Computed values

C diffusion along the Σ5 (210)[001] symmetric tilt grain boundary in bcc W
functional: PBEsol
remark: the same calculation in r2SCAN missed its lab check
energy of substitutional C above the most favourable C configuration there: 0.11 eV
energy difference between interstitial C and the most stable state of C there: 0.00 eV

C transport along the coincidence interface of Ir(111) with TaN(0001) of WC type, N-terminated, 16:13 surface unit cells, twist angle 13.9°, in-plane strain in TaN of 2.7% and 2.7%
functional: RPBE
remark: the same calculation in r2SCAN missed its lab check; an idealized interface
energy of substitutional C above the most favourable C configuration there: 0.00 eV
energy difference between interstitial C and the most stable state of C there: 0.48 eV

C diffusion in bulk Cu
functional: PBEsol
remark: the same calculation in r2SCAN missed its lab check
energy of substitutional C above the most favourable C configuration there: 1.09 eV
energy difference between interstitial C and the most stable state of C there: 0.00 eV